At the DFT-PBEsol level, Be2Zn3S4Se [R3m, No. 160] (uniaxially strained by +2.4% along [11-20], zero transverse strain) shows a mean distance to the nearest neighbour of 2.207 Å, a shortest distance from Be to its first shell of neighbours of 2.088 Å and a longest distance from Be to its first shell of neighbours of 2.279 Å.

At the DFT-PBEsol level, NbTi3C2Si2 [Pmm2] (+1% biaxial strain in the (010) plane, other dimensions held) shows a mean distance to the nearest neighbour of 2.276 Å and a longest distance from Si to its first shell of neighbours of 3.008 Å.

According to DFT-PBEsol, Pb2Si3 [Cm] (on the lattice of Sn2Si3) has a mean distance to the nearest neighbour of 2.448 Å and a mean distance from the Pb site to its 4 nearest neighbours of 2.638 Å.

According to PBE+D3(BJ), HfZrS4 [P2/m] (+2% biaxial strain in the (100) plane, other dimensions held) has a mean distance to the nearest neighbour of 2.558 Å, a shortest distance from Hf to its first shell of neighbours of 2.554 Å and a longest distance from Hf to its first shell of neighbours of 2.558 Å.

According to DFT-PBE, CaNdZnTaO6 [F-43m, No. 216] (at the lattice parameters of SrNdZnTaO6) has a mean distance to the nearest neighbour of 2.157 Å and a mean distance from the Ca site to its 12 nearest neighbours of 2.844 Å.

According to DFT-PBEsol, KNbO3 [Pm-3m, No. 221] (+2% biaxial strain parallel to (001), zero out-of-plane strain) has a mean distance to the nearest neighbour of 2.180 Å, a shortest distance from Nb to its first shell of neighbours of 1.993 Å and a longest distance from Nb to its first shell of neighbours of 2.033 Å.

At the DFT-PBE level, Sr3MgPtO6 [R-3c, No. 167] (uniaxially strained by -2.4% along [1-100], zero transverse strain) shows a mean distance to the nearest neighbour of 2.170 Å, a shortest distance from Sr to its first shell of neighbours of 2.457 Å and a longest distance from Sr to its first shell of neighbours of 2.737 Å.

At the DFT-PBE level, VSe [P6_3/mmc, No. 194] (at the lattice parameters of VS) shows a mean distance to the nearest neighbour of 2.385 Å and a mean distance from the Se site to its 6 nearest neighbours of 2.385 Å.

At the DFT-PBEsol level, AgCu2Co [P-6m2] (on the lattice of AgCu2Al) shows a mean distance to the nearest neighbour of 2.557 Å and a mean distance from the Co site to its 12 nearest neighbours of 2.628 Å.

According to DFT-PBEsol, a 2D sheet of Sb2Te3 has a mean distance to the nearest neighbour of 2.903 Å, a height between the outermost atoms of 6.445 Å, a lattice constant a of 4.218 Å, a lattice constant b of 10.50 Å and a mean distance from the Te site to its first shell of neighbours of 2.945 Å.

According to DFT-r2SCAN, Pd5NiGe3 [Amm2, No. 38] (-2.4% biaxial strain parallel to (001), zero out-of-plane strain) has a mean distance to the nearest neighbour of 2.427 Å, a shortest distance from Ni to its first shell of neighbours of 2.351 Å and a longest distance from Ni to its first shell of neighbours of 2.353 Å.

According to DFT-r2SCAN, TaNb2PO10 [Pm, No. 6] (at the lattice parameters of TaNb2VO10) has a mean distance to the nearest neighbour of 1.781 Å and a mean distance from the P site to its 5 nearest neighbours of 1.739 Å.

At the DFT-PBEsol level, TiCo2Be [Fm-3m, No. 225] (+2.25% biaxial strain parallel to (110), zero out-of-plane strain) shows a mean distance to the nearest neighbour of 2.404 Å, a shortest distance from Co to its first shell of neighbours of 2.403 Å and a longest distance from Co to its first shell of neighbours of 2.445 Å.

According to PBE+D3(BJ), ordered HfS1.25Te0.75 [Pm, No. 6] (uniaxially strained by +3% along [010], zero transverse strain) has a mean distance to the nearest neighbour of 2.615 Å, a shortest distance from Hf to its first shell of neighbours of 2.516 Å and a longest distance from Hf to its first shell of neighbours of 2.880 Å.

At the DFT-PBE level, Hg2AsBr [R-3m, No. 166] (at the lattice parameters of Hg2PBr) shows a mean distance to the nearest neighbour of 2.852 Å and a mean distance from the As site to its 6 nearest neighbours of 2.770 Å.

At the DFT-PBEsol level, GeSb2Te4 [R-3m, No. 166] (uniaxially strained by +2% along [1-100], zero transverse strain) shows a mean distance to the nearest neighbour of 2.980 Å, a shortest distance from Te to its first shell of neighbours of 2.952 Å and a longest distance from Te to its first shell of neighbours of 3.288 Å.